Relaxed structures from a DFT study of these cases:
- a 2-atom Fe cluster on Si(100)-(2×1), with one H on each dimer atom
- a single Fe adatom on Si(100)-(2×1), with one H on each dimer atom
- a 3-atom Fe cluster on Si(100)-(2×1), with one H on each dimer atom

They can include metastable forms and reference structures, such as a clean host or a free molecule. Learned potentials proposed many of the starting structures, and made any amorphous part.

A slab (Fe3H24Si56, net moment 6 μB), relaxed in r2SCAN+rVV10 with the first 32 atoms held:
83
Lattice="10.8715 0 0 0 10.8715 0 0 0 28.8" pbc="T T F"
H 0.804 0.807 2.006
H 6.238 0.805 2
H 1.911 1.913 2.006
H 7.349 1.916 2
H 3.522 3.525 2.006
H 8.956 3.523 2
H 4.629 4.631 2.006
H 10.066 4.633 2
H 0.802 6.241 2
H 6.24 6.243 2.006
H 7.347 7.349 2.006
H 1.913 7.351 2
H 3.52 8.959 2
H 8.958 8.961 2.006
H 4.631 10.069 2
H 10.064 10.067 2.006
Si -0.001 0.001 2.928
Si 5.434 0.001 2.928
Si 2.716 2.719 2.928
Si 8.152 2.719 2.928
Si -0.001 5.437 2.928
Si 5.434 5.437 2.928
Si 2.716 8.155 2.928
Si 8.152 8.155 2.928
Si 4.076 1.36 4.287
Si 9.511 1.36 4.287
Si 1.358 4.078 4.287
Si 6.793 4.078 4.287
Si 4.076 6.796 4.287
Si 9.511 6.796 4.287
Si 1.358 9.514 4.287
Si 6.793 9.514 4.287
Si 8.136 0.015 5.648
Si 10.858 2.74 5.638
Si 8.173 5.422 5.637
Si 2.683 5.472 5.65
Si 0.013 8.13 5.645
Si 5.412 8.183 5.63
Si 2.733 10.862 5.637
Si 5.456 2.689 5.655
Si 1.361 1.361 6.927
Si 4.075 4.084 6.922
Si 6.794 6.816 6.901
Si 9.5 9.497 6.935
Si 6.789 1.327 7.092
Si 9.551 4.115 7.054
Si 1.335 6.792 7.096
Si 4.054 9.501 7.059
Si 5.442 5.495 8.223
Si 0.013 10.845 8.223
Si 2.72 2.722 8.252
Si 8.136 8.14 8.259
Si 8.212 2.76 8.407
Si 10.868 5.44 8.525
Si 2.688 8.166 8.47
Si 5.372 10.811 8.515
Fe 5.858 3.223 8.725
Fe 6.926 1.228 9.7
Si 9.593 1.277 9.659
Si 1.262 9.578 9.737
Si 3.96 1.429 9.776
Si 1.454 4 9.759
Si 4.035 6.782 9.809
Si 9.371 6.834 9.764
Si 6.806 9.349 9.772
Fe 5.63 5.192 10.4
Si 7.291 3.596 10.523
Si 0.46 2.213 10.946
Si 10.317 8.655 10.916
Si 8.617 10.381 10.916
Si 2.151 0.501 10.969
Si 3.183 4.963 11.046
Si 4.902 3.149 11.122
Si 7.676 5.896 11.136
Si 5.847 7.606 11.065
H 0.054 2.592 12.33
H 10.655 8.35 12.339
H 8.292 10.775 12.32
H 2.55 0.13 12.359
H 2.717 5.381 12.401
H 5.441 8.089 12.417
H 5.081 2.547 12.476
H 8.193 5.883 12.538

A slab (Fe3H24Si56, net moment 6 μB), relaxed in PBEsol with the first 32 atoms held:
83
Lattice="10.8715 0 0 0 10.8715 0 0 0 28.8" pbc="T T F"
H 0.804 0.807 2.006
H 6.238 0.805 2
H 1.911 1.913 2.006
H 7.349 1.916 2
H 3.522 3.525 2.006
H 8.956 3.523 2
H 4.629 4.631 2.006
H 10.066 4.633 2
H 0.802 6.241 2
H 6.24 6.243 2.006
H 7.347 7.349 2.006
H 1.913 7.351 2
H 3.52 8.959 2
H 8.958 8.961 2.006
H 4.631 10.069 2
H 10.064 10.067 2.006
Si -0.001 0.001 2.928
Si 5.434 0.001 2.928
Si 2.716 2.719 2.928
Si 8.152 2.719 2.928
Si -0.001 5.437 2.928
Si 5.434 5.437 2.928
Si 2.716 8.155 2.928
Si 8.152 8.155 2.928
Si 4.076 1.36 4.287
Si 9.511 1.36 4.287
Si 1.358 4.078 4.287
Si 6.793 4.078 4.287
Si 4.076 6.796 4.287
Si 9.511 6.796 4.287
Si 1.358 9.514 4.287
Si 6.793 9.514 4.287
Si 8.13 0.022 5.644
Si 10.861 2.737 5.634
Si 8.178 5.421 5.625
Si 2.682 5.476 5.648
Si 0.011 8.133 5.641
Si 5.408 8.183 5.625
Si 2.728 10.864 5.633
Si 5.457 2.684 5.66
Si 1.358 1.362 6.929
Si 4.079 4.086 6.915
Si 6.807 6.821 6.881
Si 9.497 9.505 6.925
Si 9.562 4.124 7.037
Si 4.041 9.493 7.047
Si 6.77 1.308 7.099
Si 1.33 6.792 7.089
Si 2.73 2.725 8.242
Si 5.48 5.48 8.198
Si 8.133 8.149 8.246
Si 10.856 10.865 8.22
Si 8.165 2.806 8.354
Si 0 5.444 8.52
Si 2.673 8.169 8.466
Si 5.356 10.773 8.511
Fe 5.799 3.211 8.668
Fe 6.91 1.235 9.598
Si 9.525 1.299 9.634
Si 1.457 3.999 9.745
Si 9.358 6.831 9.743
Si 1.232 9.583 9.725
Si 3.974 1.417 9.753
Si 4.035 6.755 9.758
Si 6.783 9.332 9.76
Fe 5.58 5.158 10.369
Si 7.232 3.563 10.461
Si 2.124 0.518 10.931
Si 0.426 2.215 10.904
Si 10.27 8.675 10.893
Si 8.573 10.399 10.895
Si 3.2 4.942 11.033
Si 5.86 7.548 11.045
Si 4.875 3.124 11.114
Si 7.654 5.869 11.08
H 2.515 0.164 12.341
H 0.04 2.598 12.307
H 10.604 8.376 12.331
H 8.271 10.773 12.32
H 2.737 5.384 12.393
H 5.432 8.022 12.407
H 5.078 2.533 12.483
H 8.175 5.803 12.492

A slab (Fe3H24Si56, net moment 6 μB), relaxed in rev-vdW-DF2 with the first 32 atoms held:
83
Lattice="10.8715 0 0 0 10.8715 0 0 0 28.8" pbc="T T F"
H 0.804 0.807 2.006
H 6.238 0.805 2
H 1.911 1.913 2.006
H 7.349 1.916 2
H 3.522 3.525 2.006
H 8.956 3.523 2
H 4.629 4.631 2.006
H 10.066 4.633 2
H 0.802 6.241 2
H 6.24 6.243 2.006
H 7.347 7.349 2.006
H 1.913 7.351 2
H 3.52 8.959 2
H 8.958 8.961 2.006
H 4.631 10.069 2
H 10.064 10.067 2.006
Si -0.001 0.001 2.928
Si 5.434 0.001 2.928
Si 2.716 2.719 2.928
Si 8.152 2.719 2.928
Si -0.001 5.437 2.928
Si 5.434 5.437 2.928
Si 2.716 8.155 2.928
Si 8.152 8.155 2.928
Si 4.076 1.36 4.287
Si 9.511 1.36 4.287
Si 1.358 4.078 4.287
Si 6.793 4.078 4.287
Si 4.076 6.796 4.287
Si 9.511 6.796 4.287
Si 1.358 9.514 4.287
Si 6.793 9.514 4.287
Si 10.859 2.74 5.646
Si 8.173 5.425 5.643
Si 5.414 8.178 5.641
Si 2.728 10.867 5.647
Si 8.135 0.016 5.658
Si 5.451 2.688 5.667
Si 2.693 5.465 5.665
Si 0.011 8.133 5.655
Si 6.8 6.814 6.925
Si 1.359 1.367 6.952
Si 4.094 4.086 6.962
Si 9.501 9.504 6.955
Si 6.781 1.327 7.11
Si 9.554 4.121 7.062
Si 1.335 6.789 7.107
Si 4.046 9.496 7.069
Si 2.724 2.731 8.282
Si 5.475 5.484 8.273
Si 8.136 8.148 8.287
Si 10.868 10.865 8.255
Si 8.181 2.792 8.41
Si 10.867 5.444 8.547
Si 2.679 8.17 8.492
Si 5.366 10.795 8.529
Fe 5.897 3.241 8.849
Fe 6.899 1.227 9.708
Si 9.558 1.3 9.696
Si 3.981 1.44 9.801
Si 1.448 4.008 9.793
Si 4.039 6.782 9.824
Si 9.372 6.838 9.796
Si 6.8 9.353 9.807
Si 1.254 9.589 9.769
Fe 5.617 5.188 10.477
Si 7.284 3.563 10.662
Si 2.157 0.512 11.004
Si 0.447 2.221 10.986
Si 10.31 8.666 10.961
Si 8.6 10.396 10.969
Si 3.162 4.987 11.102
Si 5.847 7.606 11.118
Si 4.837 3.163 11.206
Si 7.684 5.905 11.186
H 2.555 0.136 12.404
H 0.046 2.608 12.382
H 10.655 8.352 12.391
H 8.285 10.776 12.388
H 2.686 5.436 12.452
H 5.415 8.098 12.47
H 5.008 2.547 12.566
H 8.213 5.898 12.594
